Computed values

orthorhombic Mn5Co6Ge (space group Immm) (+1% uniaxial strain along [001]) was studied in PET-OMat-S (machine-learned potential), where its strain energy E_s equals 0.873 meV per atom and its uniaxial normal stress (compression negative) equals 2.478 GPa. hexagonal LuAgO2 (space group P63/mmc) (+2.25% shear strain between [0001] and [1-100]) was studied in GGA-PBEsol, where its strain energy E_s equals 0.242 meV per atom and its shear stress equals 0.229 GPa. tetragonal Nb6MoRu (space group I4/mmm) (+1.2% shear strain between [110] and [001]) was studied in PET-OMAD-S (machine-learned potential), where its strain energy E_s equals 0.329 meV per atom and its shear stress equals 0.520 GPa. Within PET-OMAD-S (machine-learned potential), tetragonal ordered SnS0.2Se0.6Te0.2 (space group I4mm) (-1% uniaxial strain along [001]) is found to have a strain energy E_s of 0.747 meV per atom and a uniaxial normal stress (compression negative) of -0.868 GPa. Within MACE-MPA-0+D3(BJ) (machine-learned potential), MgCdSn4O6 (space group Pm) (+2% biaxial strain in the (001) plane, other dimensions held) is found to have a strain energy E_s of 3.789 meV per atom and an average of the two in-plane principal stresses (tension taken as positive) of 1.659 GPa. Within HSE, monoclinic NbP2 (space group C2/m) (+1% biaxial strain in the (001) plane) (remark: doubtful: the cell isn't fully relaxed) is found to have a strain energy E_s of 3.223 meV per atom and an average of the two in-plane principal stresses (tension taken as positive) of 3.629 GPa. Within r²SCAN, cubic NaBaTiBiO6 (space group F-43m) (+1% biaxial strain in the (001) plane) is found to have a strain energy E_s of 2.407 meV per atom and an average of the two in-plane principal stresses (tension taken as positive) of 3.155 GPa. monoclinic Ag5Te2Se (space group C2/c) (+2.4% biaxial strain in the (001) plane) was studied in GGA-PBEsol, where its strain energy E_s equals 5.687 meV per atom and its average of the two in-plane principal stresses (tension taken as positive) equals 1.497 GPa.